DFT results

r²SCAN-L gives PdBaF<sub>4</sub> (space group I4/mcm, tetragonal) an average ¹⁹F NMR chemical shielding of 542 ppm and a spread in fluorine-19 nuclear shielding constants among sites of 0 ppm.